First-principles data

We ran harmonic transition-state theory on rev-vdW-DF2 on the reaction CNH* → NH* + C* on Ru(10-11) (remark: this method missed its lab check on barriers) and found that its log10 k_fwd (s⁻¹) at 200 °C is 4.4, its log10 k_fwd (s⁻¹) at 300 °C is 5.9, its log10 k_fwd (s⁻¹) at 400 °C is 6.9 and its log10 of the reverse reaction rate per site in s⁻¹ at unit coverages and 300 °C is -4.6.
We ran harmonic transition-state theory on rev-vdW-DF2 on the surface reaction CHCHCHCHCC* + O* ⟶ CCHCHCHCC* + OH* on the Mo(111) slab (remark: this method missed its lab check on barriers) and found that its log10 of the forward rate coefficient in s⁻¹ per surface site at 200 °C, for unit coverages of the reactants is 6.9, its log10 of the forward rate coefficient in s⁻¹ per surface site at 300 °C, for unit coverages of the reactants is 7.9, its log10 of the forward rate coefficient in s⁻¹ per surface site at 400 °C, for unit coverages of the reactants is 8.6 and its log10 of the reverse reaction rate per site in s⁻¹ at unit coverages and 300 °C is 7.9.
We ran harmonic transition-state theory on r2SCAN+rVV10//rev-vdW-DF2 on surface decomposition of CH₃CH(CH₃)NCHC* to CH₃C(CH₃)NCHC* + H* on the Si termination of CoSi₂(111) (remark: the same calculation in rev-vdW-DF2 missed its lab check on barriers) and found that its log10 k_fwd (s⁻¹) at 200 °C is 1.2, its log10 k_fwd (s⁻¹) at 300 °C is 3.2, its log10 k_fwd (s⁻¹) at 400 °C is 4.6 and its log10 of the reverse reaction rate per site in s⁻¹ at unit coverages and 300 °C is 4.7.
We ran harmonic transition-state theory on optB88-vdW//rev-vdW-DF2 on dissociation of cyclo[CH(SiCl₂)CHCHCHCH]* into cyclo[CH(SiCl)CHCHCHCH]* and Cl* on Si-terminated C54-TiSi₂(111) (remark: the same calculation in rev-vdW-DF2 missed its lab check on barriers) and found that its log10 k_fwd (s⁻¹) at 200 °C is 10.9, its log10 k_fwd (s⁻¹) at 300 °C is 11.3, its log10 k_fwd (s⁻¹) at 400 °C is 11.5 and its log10 of the reverse reaction rate per site in s⁻¹ at unit coverages and 300 °C is 12.2.
When the reaction C2* → 2 C* on Si-terminated IrSi(011) (axes b < a < c) is calculated with harmonic transition-state theory on optB88-vdW//rev-vdW-DF2 (remark: the same calculation in rev-vdW-DF2 missed its lab check on barriers; a lower path, on which other bonds change too, may exist), the log10 k_fwd (s⁻¹) at 200 °C is -12.8, the log10 k_fwd (s⁻¹) at 300 °C is -8.3, the log10 k_fwd (s⁻¹) at 400 °C is -5.1 and the log10 of the reverse reaction rate per site in s⁻¹ at unit coverages and 300 °C is 6.1.
We ran harmonic transition-state theory on optB88-vdW//rev-vdW-DF2 on bond scission in MoO(HCl)(NH)Cl₃* to give MoO(NH)Cl₃* and HCl* on a β-Mo₂N(001) slab terminated by Mo and N atoms (remark: the same calculation in rev-vdW-DF2 missed its lab check on barriers; no saddle, as the path falls straight to the products) and found that its log10 k_fwd (s⁻¹) at 200 °C is 12.8, its log10 k_fwd (s⁻¹) at 300 °C is 12.8, its log10 k_fwd (s⁻¹) at 400 °C is 12.8 and its log10 of the reverse reaction rate per site in s⁻¹ at unit coverages and 300 °C is 0.9.
When the bond-breaking step CCHCHCHCHC* → CCHCHCHCC* + H* on oxygen-precovered iridium (111), 5.8 O nm⁻² (lateral cell area: 1.03 nm²) is calculated with harmonic transition-state theory on RPBE//rev-vdW-DF2 (remark: the barrier may be too high, as the path starts above the reactants' lowest state), the log10 k_fwd (s⁻¹) at 200 °C is -6.7, the log10 k_fwd (s⁻¹) at 300 °C is -3.3, the log10 k_fwd (s⁻¹) at 400 °C is -0.9 and the log10 of the reverse reaction rate per site in s⁻¹ at unit coverages and 300 °C is 1.4.
When the reaction cyclo[CH2CH2CH2CH2CH2CH]* → cyclo[CH2CH2CH2CH2CHCH]* + H* on Rh(211) is calculated with harmonic transition-state theory on optB88-vdW//rev-vdW-DF2 (remark: the same calculation in rev-vdW-DF2 missed its lab check on barriers), the log10 k_fwd (s⁻¹) at 200 °C is 11.6, the log10 k_fwd (s⁻¹) at 300 °C is 11.9, the log10 k_fwd (s⁻¹) at 400 °C is 12.1 and the log10 of the reverse reaction rate per site in s⁻¹ at unit coverages and 300 °C is 6.1.